Calculated properties

Ni4CuZn3 (I4/mmm), (101) surface plane by RPBE (remark: on the Ni2CuZn side of (101), nearest to Ni) => barrier to splitting gaseous H2 in RPBE 0.11 eV
Sc3GeSe2 (Immm), (010) surface by RPBE (remark: on (010), next to Ge and Sc) => barrier to splitting gaseous H2 in RPBE 0.92 eV, transition-state energy for splitting H2 in RPBE 0.92 eV, energy of H2's fragments side by side in RPBE 0.88 eV
Cu2MgSiTe3S (Cm), (010) surface plane by RPBE (remark: on (010), next to Cu) => barrier to splitting gaseous H2 in RPBE 0.958 eV, transition-state energy for splitting H2 in RPBE 0.96 eV
MoMn2B4 (Immm), (112) surface plane by RPBE (remark: on (112), next to B and Mo) => barrier to splitting gaseous H2 in RPBE 0.11 eV, barrier to splitting adsorbed H2 in RPBE 0.28 eV, transition-state energy for splitting H2 in RPBE 0.11 eV